Computed values

PuIn$_2$ [Fd$\bar{3}$m] by hybrid DFT (HSE06) (remark: doubtful; without LO-TO splitting) => top zone-centre optical mode 234 cm-1